First-principles data

crystal, space group, theory, formation enthalpy [eV atom⁻¹]
ordered PbTe0.5S0.5, "R-3m, No. 166", r2SCAN+rVV10, -0.56